With r2SCAN, we obtain for germanium at the zinc position (Ge_Zn) in Zn4SeS3 (space group P-43m, No. 215) (alloy with an ordered atomic arrangement) a nearest-neighbour distance dNN of Ge (neighbour: S), charge +2 of 2.26 Å and a germanium displacement from the lattice site in the +2 charge state of 0.05 Å.